DFT results

ordered In0.6Al0.4P0.8Sb0.2 (No. 160), +3% (0001) biaxial strain; r2SCAN; strain energy: 19.00 meV/atom; average in-plane stress (σ_xx + σ_yy)/2 (tensile > 0): 3.845 GPa
half-Heusler TiPtGe, +0.75% [110] uniaxial strain; WC; strain energy: 0.450 meV/atom; σ (uniaxial, tension positive): 1.331 GPa
Ag2SiS3 (No. 9), pressure: 4 GPa; PBEsol (remark: without LO-TO splitting); maximum zone-center phonon frequency (no LO-TO splitting): 590 cm^-1
MgLi2SbS4 (No. 121); PET-OMat-S (machine-learned potential); lowest Γ-point phonon frequency excluding acoustic modes (imaginary reported as negative): 78.20 cm^-1
Mo-Ru-Cu compound MoRuCu (No. 107), keeping the TaRuCu lattice; r2SCAN; ab-plane ρ × λ: 9.885 10⁻¹⁶ Ω m²; product of resistivity and electron mean free path along the c direction: 12.27 10⁻¹⁶ Ω m²
Zr3Cu4Ge2 (P-62m); r2SCAN; a: 6.405 angstrom; c: 4.006 angstrom; density: 7.853 g/cm³; average nearest-neighbor distance: 2.538 angstrom
NaCuHgSiSSe3 (No. 1); PBEsol (remark: without LO-TO splitting); maximum zone-center phonon frequency (no LO-TO splitting): 476 cm^-1
Cs5H3F2 (No. 12); HSE06; calculated band gap: 3.89 eV
ordered CaMg2S0.5Se2.5 (No. 2); PET-OMat-S+D3(BJ) (machine-learned potential); isotropic shear modulus μ (Hill approximation): 41.46 GPa; VRH Young's modulus: 101.7 GPa; highest zone-center phonon frequency of the computed cell: 314.5 cm^-1; mixing energy relative to Mg6SSe5 and Ca6SSe5 in the C2/m structure: 27.18 meV/atom; Poisson's ratio ν_H in the Hill approximation: 0.227; polycrystalline P-wave velocity: 5.468 km s⁻¹
silver copper germanide (AgCu6Ge) (No. 187); r2SCAN; formation energy from the elements: 0.05 eV atom⁻¹
Mg-Cu compound MgCu5 (No. 189); PBEsol; calculated band gap: 0.00 eV
2H-MoTe2 (P63/mmc), -2% biaxial strain in the (0001) plane; r2SCAN+rVV10; strain energy: 10.65 meV/atom; average in-plane stress (σ_xx + σ_yy)/2 (tensile > 0): -3.300 GPa
hafnium indium nitride (Hf2In2N) (No. 166); r2SCAN; volume per atom: 18.7 Å³ per atom
ordered Sr0.25Ca0.75RuP (No. 107); PET-OMat-S (machine-learned potential); K_0: 62 GPa
strontium platinum hydride (Sr2PtH4) (No. 139); PBEsol on HSE06 bands + SOC; one-third of the trace of the electron mobility tensor at 300 K: 50.00 cm²/(V s); electron mobility perpendicular to the c axis at 300 K: 74.05 cm²/(V s); c-axis electron mobility at 300 K: 1.919 cm²/(V s); μ_h (300 K, directional average): 43.21 cm²/(V s); μ_h in the basal plane at 300 K: 64.81 cm²/(V s); μ_h along c at 300 K: 0.014 cm²/(V s)
Mg-Pd-Zn compound MgPdZn2 (No. 139); r2SCAN; ab-plane ρ × λ: 10.80 10⁻¹⁶ Ω m²; product of resistivity and electron mean free path along the c direction: 17.51 10⁻¹⁶ Ω m²
HSbS2 (C2/m), +2.4% biaxial strain in the (010) plane, other dimensions held; HSE06+D3(BJ) (remark: without LO-TO splitting); maximum zone-center phonon frequency (no LO-TO splitting): 2630 cm^-1
Ba2TaS2Se2 (I4/mmm); LDA; electronic density of states near the Fermi level (within about 0.2 eV): 0.456 states/eV per atom
LiScO2 (I41/amd), on the lattice of LiAlO2; HSE06; calculated smallest valence-to-conduction band gap at the same k-point: 5.425 eV
CdZn2SeTe2 (No. 3), +1.2% [010] uniaxial strain; Stillinger-Weber (force field) (remark: doubtful: it relaxed to a cell whose proportions differ from the given one's by over 8%); strain energy: 0.672 meV/atom; σ (uniaxial, tension positive): 0.689 GPa
CuF3 (C2/m), -2.4% biaxial strain in the (001) plane; r2SCAN+D3(BJ); magnetic moment per atom: 0.50 μB/atom
zincblende cadmium(II) sulfide (No. 216), +1.5% [111] uniaxial strain; AM05; calculated smallest valence-to-conduction band gap at the same k-point: 1.017 eV [observed: unstrained CdS (zincblende, F-43m): band gap 2.4 eV (300 K, direct)]
Cr-Au compound CrAu2 (No. 69); RPA@PBEsol (remark: doubtful: it includes the strain energy of another functional's geometry); formation energy from the elements: 0.01 eV atom⁻¹
Ti-Al compound TiAl5 (No. 182); MS2; magnetic moment per atom: 0.17 μB/atom